Q: What does r2SCAN+SOC give for Ti3Ta6Mo2W (space group Immm) (remark: doubtful: it includes the strain energy of another functional's geometry)?
A: The ΔE_mix vs. Immm TiTa2Mo and Immm TiTa2W is 0.641 meV per atom.